Computed values

Compound & System & Theory & Remark & Result \\
\hline
hydrogenated amorphous SiCN with 21 atomic percent hydrogen (simulated as Si46N32C26H28) & reaction Si-N + HCl → Si-Cl + H-N of one molecule with one Si-N bond, at one 1.71 Å bond picked for a low transition state and as typical, with the attacked Si bonded to 1 H and 3 N, and the leaving N to 1 H and 2 Si at angles of 92° and 131° to the bond, with the molecule beside it, before it reacts & r2SCAN+rVV10 & the glass is a bond-switching model & Si(attacked)–N(leaving) distance 1.71 angstrom; separation between the Si under attack and the incoming molecule's Cl 3.85 angstrom; Cl(molecule)–H(transferred) distance 1.36 angstrom; separation between the departing nitrogen and the hydrogen being transferred 4.42 angstrom \\
amorphous phase of Si2N2O & reaction Si-N + H2S → Si-SH + H-N of one molecule with one Si-N bond, at one 1.69 Å bond picked as typical, with the attacked Si bonded to 3 N and 1 O, and the leaving N to 3 Si at angles of 121° and 139° to the bond, in the product & r2SCAN+rVV10 & a learned potential made the glass; other bonds change too; the attacked bond doesn't fully break & Si(attacked)–N(leaving) distance 1.82 angstrom; separation between the Si under attack and the incoming molecule's S 2.31 angstrom; S(molecule)–H(transferred) distance 2.51 angstrom; separation between the departing nitrogen and the hydrogen being transferred 1.06 angstrom \\